{"compound": "Pt10PbGe", "space_group": "Pmmm", "system": "on the lattice of Pt10SnPb", "method": "PET-MAD-S 1.6 (machine-learned potential)", "G_Hill [GPa]": 32.08, "E_Hill [GPa]": 90.73, "Poisson's ratio (Hill)": 0.414, "longitudinal sound velocity vl (polycrystalline) [km s⁻¹]": 3.398, "transverse wave speed cT in a polycrystalline solid [km s⁻¹]": 1.302, "Debye characteristic temperature from elastic data [K]": 173.3}
{"compound": "Ca3SnSe4", "space_group": "P4/mmm", "method": "MACE-MPA-0 (machine-learned potential)", "G_Hill [GPa]": 27.21, "E_Hill [GPa]": 68.36, "c11 [GPa]": 85.62, "c12 [GPa]": 37.30, "c13 [GPa]": 19.56, "c33 [GPa]": 96.27}
{"compound": "Ti2Ag5", "space_group": "No. 166", "method": "MACE-MPA-0 (machine-learned potential)", "G_Hill [GPa]": 21.53, "E_Hill [GPa]": 59.75, "c11 [GPa]": 128.7, "c12 [GPa]": 72.09, "c13 [GPa]": 61.81, "c33 [GPa]": 148.0}
{"compound": "SbCl3", "space_group": "No. 162", "method": "DFT-LDA", "G_Hill [GPa]": 5.77, "E_Hill [GPa]": 15.15, "c11 [GPa]": 27.85, "c12 [GPa]": 15.62, "c13 [GPa]": 4.92}
{"compound": "In2ZrC", "space_group": "No. 194", "method": "PET-OMAD-S (machine-learned potential)", "remark": "doubtful: it relaxed to a cell whose proportions differ from the given one's by over 8%", "G_Hill [GPa]": 47.40, "E_Hill [GPa]": 123.5, "c11 [GPa]": 155.9, "c12 [GPa]": 76.34, "c13 [GPa]": 71.09, "c33 [GPa]": 191.2}
{"compound": "Be2Cd3SSe4", "space_group": "No. 119", "method": "r²SCAN", "G_Hill [GPa]": 23.37, "E_Hill [GPa]": 62.46, "c11 [GPa]": 98.51, "c12 [GPa]": 32.58, "c13 [GPa]": 53.84}
{"compound": "Sc2TiC3", "space_group": "No. 164", "method": "MACE-MPA-0 (machine-learned potential)", "G_Hill [GPa]": 91.74, "E_Hill [GPa]": 230.9, "c11 [GPa]": 276.0, "c12 [GPa]": 88.68, "c13 [GPa]": 107.2, "c33 [GPa]": 276.3}
{"compound": "Ni2PtAl5", "space_group": "Imm2", "method": "EAM (force field)", "G_Hill [GPa]": 42.68, "E_Hill [GPa]": 112.5, "Poisson's ratio (Hill)": 0.318, "longitudinal sound velocity vl (polycrystalline) [km s⁻¹]": 5.027, "transverse wave speed cT in a polycrystalline solid [km s⁻¹]": 2.595, "Debye characteristic temperature from elastic data [K]": 353.5}
{"compound": "Pt3Co2", "space_group": "No. 65", "method": "PET-OMat-S (machine-learned potential)", "G_Hill [GPa]": 77.61, "E_Hill [GPa]": 206.9, "Poisson's ratio (Hill)": 0.333, "longitudinal sound velocity vl (polycrystalline) [km s⁻¹]": 4.303, "transverse wave speed cT in a polycrystalline solid [km s⁻¹]": 2.154, "Debye characteristic temperature from elastic data [K]": 298.7}
{"compound": "Lu2Si2Se7", "space_group": "No. 12", "method": "GGA-PBEsol", "G_Hill [GPa]": 20.40, "E_Hill [GPa]": 53.31, "Poisson's ratio (Hill)": 0.306, "longitudinal sound velocity vl (polycrystalline) [km s⁻¹]": 3.680, "transverse wave speed cT in a polycrystalline solid [km s⁻¹]": 1.944}
{"compound": "VCo2", "space_group": "No. 227", "method": "MACE-MPA-0 (machine-learned potential)", "G_Hill [GPa]": 86.42, "E_Hill [GPa]": 221.4, "c11 [GPa]": 264.9, "c12 [GPa]": 120.2, "c44 [GPa]": 97.30, "Poisson's ratio (Hill)": 0.281}
{"compound": "Zr6NiSe2", "space_group": "No. 189", "method": "SevenNet-l3i5 (machine-learned potential)", "G_Hill [GPa]": 39.57, "E_Hill [GPa]": 104.7, "c11 [GPa]": 162.8, "c12 [GPa]": 90.79, "c13 [GPa]": 72.94, "c33 [GPa]": 111.6}
{"compound": "SrAu2Zn2", "space_group": "No. 129", "method": "MACE-MPA-0 (machine-learned potential)", "G_Hill [GPa]": 12.47, "E_Hill [GPa]": 34.84, "c11 [GPa]": 82.38, "c12 [GPa]": 29.98, "c13 [GPa]": 55.12, "c33 [GPa]": 67.97}
{"compound": "3R-AgScO2", "method": "SevenNet-l3i5 (machine-learned potential)", "G_Hill [GPa]": 32.71, "E_Hill [GPa]": 90.17, "c11 [GPa]": 184.9, "c12 [GPa]": 70.13, "c13 [GPa]": 81.56, "c33 [GPa]": 310.8}
{"compound": "MgSbTe2Cl", "space_group": "No. 12", "method": "PET-OMAD-S (machine-learned potential)", "G_Hill [GPa]": 13.73, "E_Hill [GPa]": 34.14, "Poisson's ratio (Hill)": 0.243, "longitudinal sound velocity vl (polycrystalline) [km s⁻¹]": 2.894, "transverse wave speed cT in a polycrystalline solid [km s⁻¹]": 1.686, "Debye characteristic temperature from elastic data [K]": 179.2}
{"compound": "CoNi4Pd3", "space_group": "No. 65", "method": "PET-OMat-S (machine-learned potential)", "G_Hill [GPa]": 74.95, "E_Hill [GPa]": 197.0, "Poisson's ratio (Hill)": 0.314, "longitudinal sound velocity vl (polycrystalline) [km s⁻¹]": 5.237, "transverse wave speed cT in a polycrystalline solid [km s⁻¹]": 2.725, "Debye characteristic temperature from elastic data [K]": 390.1}
{"compound": "VSnGe", "space_group": "No. 151", "method": "PET-OMat-S (machine-learned potential)", "G_Hill [GPa]": 64.60, "E_Hill [GPa]": 164.5, "c11 [GPa]": 182.0, "c12 [GPa]": 65.86, "c13 [GPa]": 91.23, "c33 [GPa]": 250.7}
{"compound": "Rb3K2HgSb2", "space_group": "R-3m", "method": "PET-OMAD-S (machine-learned potential)", "G_Hill [GPa]": 6.69, "E_Hill [GPa]": 17.06, "c11 [GPa]": 24.83, "c12 [GPa]": 9.16, "c13 [GPa]": 4.39, "c33 [GPa]": 28.35}
{"compound": "BaCuPb2", "space_group": "No. 63", "method": "PET-OMat-S (machine-learned potential)", "G_Hill [GPa]": 19.31, "E_Hill [GPa]": 49.20, "Poisson's ratio (Hill)": 0.274, "longitudinal sound velocity vl (polycrystalline) [km s⁻¹]": 2.722, "transverse wave speed cT in a polycrystalline solid [km s⁻¹]": 1.519, "Debye characteristic temperature from elastic data [K]": 161.1}
{"compound": "MnPtO4", "space_group": "No. 12", "method": "rev-vdW-DF2", "G_Hill [GPa]": 45.17, "E_Hill [GPa]": 111.7, "maximum local spin moment [μ_B]": 2.833, "Poisson's ratio (Hill)": 0.236}
{"compound": "Hf3CdC", "space_group": "No. 63", "method": "PET-OMat-S (machine-learned potential)", "G_Hill [GPa]": 67.99, "E_Hill [GPa]": 172.7, "Poisson's ratio (Hill)": 0.270, "longitudinal sound velocity vl (polycrystalline) [km s⁻¹]": 4.245, "transverse wave speed cT in a polycrystalline solid [km s⁻¹]": 2.383, "Debye characteristic temperature from elastic data [K]": 299.6}
{"compound": "Ga7N5P2", "space_group": "No. 119", "method": "PET-MAD-S 1.6 (machine-learned potential)", "G_Hill [GPa]": 76.82, "E_Hill [GPa]": 195.6, "c11 [GPa]": 251.6, "c12 [GPa]": 62.53, "c13 [GPa]": 115.2, "c33 [GPa]": 205.9}
{"compound": "AuZn5", "space_group": "No. 38", "method": "PET-MAD-S 1.6 (machine-learned potential)", "G_Hill [GPa]": 35.06, "E_Hill [GPa]": 92.97, "relative energy vs. the Cmmm polymorph [meV atom⁻¹]": -3.54, "Poisson's ratio (Hill)": 0.326, "longitudinal sound velocity vl (polycrystalline) [km s⁻¹]": 3.717, "transverse wave speed cT in a polycrystalline solid [km s⁻¹]": 1.889}
{"compound": "CuAgAl2Te4", "space_group": "No. 39", "method": "PET-MAD-S 1.6 (machine-learned potential)", "G_Hill [GPa]": 17.50, "E_Hill [GPa]": 46.76, "largest normal-mode wavenumber at the simulation cell's Brillouin-zone center [1/cm]": 329.8, "relative energy E_rel (reference: I-4 ordering) [meV atom⁻¹]": 38.15, "Poisson's ratio (Hill)": 0.336, "longitudinal sound velocity vl (polycrystalline) [km s⁻¹]": 3.680}
{"compound": "Zr4InBi", "space_group": "No. 65", "method": "MACE-MPA-0 (machine-learned potential)", "G_Hill [GPa]": 29.18, "E_Hill [GPa]": 79.54, "Poisson's ratio (Hill)": 0.363, "longitudinal sound velocity vl (polycrystalline) [km s⁻¹]": 4.026, "transverse wave speed cT in a polycrystalline solid [km s⁻¹]": 1.868, "Debye characteristic temperature from elastic data [K]": 220.9}
{"compound": "Pd5AuIn4", "space_group": "No. 71", "method": "MACE-MPA-0 (machine-learned potential)", "G_Hill [GPa]": 25.52, "E_Hill [GPa]": 69.98, "Poisson's ratio (Hill)": 0.371, "longitudinal sound velocity vl (polycrystalline) [km s⁻¹]": 3.527, "transverse wave speed cT in a polycrystalline solid [km s⁻¹]": 1.597, "Debye characteristic temperature from elastic data [K]": 198.4}
{"compound": "Rh3Ag2", "space_group": "No. 166", "method": "SevenNet-l3i5 (machine-learned potential)", "G_Hill [GPa]": 41.01, "E_Hill [GPa]": 113.5, "c11 [GPa]": 239.9, "c12 [GPa]": 136.3, "c13 [GPa]": 111.7, "c33 [GPa]": 261.0}
{"compound": "Pt12FeNi2", "space_group": "No. 87", "method": "SevenNet-0 (machine-learned potential)", "G_Hill [GPa]": 44.03, "E_Hill [GPa]": 123.8, "c11 [GPa]": 272.2, "c12 [GPa]": 183.7, "c13 [GPa]": 206.9, "c33 [GPa]": 239.0}
{"compound": "ordered Cd0.25Hg0.25Zn0.5Te", "space_group": "No. 39", "system": "Cm-ordered, unlike-pair fraction 62%", "method": "MACE-MPA-0+D3(BJ) (machine-learned potential)", "G_Hill [GPa]": 15.57, "E_Hill [GPa]": 42.03, "largest normal-mode wavenumber at the simulation cell's Brillouin-zone center [1/cm]": 180.8, "E_rel (reference: Pm ordering, 46% unlike pairs) [meV atom⁻¹]": -1.974, "Poisson's ratio (Hill)": 0.349, "longitudinal sound velocity vl (polycrystalline) [km s⁻¹]": 3.283}
{"compound": "FeAg8", "space_group": "No. 139", "method": "EAM (force field)", "G_Hill [GPa]": 37.26, "E_Hill [GPa]": 101.0, "c11 [GPa]": 175.4, "c12 [GPa]": 68.84, "c13 [GPa]": 102.1, "c33 [GPa]": 145.4}
{"compound": "La3Ru2Ga3", "space_group": "No. 12", "method": "PET-OMat-S (machine-learned potential)", "G_Hill [GPa]": 27.50, "E_Hill [GPa]": 71.87, "Poisson's ratio (Hill)": 0.307, "longitudinal sound velocity vl (polycrystalline) [km s⁻¹]": 3.689, "transverse wave speed cT in a polycrystalline solid [km s⁻¹]": 1.948, "Debye characteristic temperature from elastic data [K]": 225.7}
{"compound": "Ti2RhCu3Al2", "space_group": "No. 156", "method": "PET-OMat-S (machine-learned potential)", "G_Hill [GPa]": 55.93, "E_Hill [GPa]": 147.1, "c11 [GPa]": 219.4, "c12 [GPa]": 95.56, "c13 [GPa]": 80.32, "c33 [GPa]": 240.4}